Simulation summary

Compound; Case; Method; CN_eff(Ga); Average first-shell bond length of Ga [Å]; CN_eff(Hf); Average first-shell bond length of Hf [Å]; CN_eff(Li); Average first-shell bond length of Li [Å]
layered hexagonal (held flat) GaN with Li on 8.33% of the cation sites and Hf on 16.7% of the cation sites; stress-free, one quasi-random Ga36Hf8Li4N48 cell; r²SCAN+rVV10; 3.8; 1.970; 4.5; 2.088; 4.3; 2.110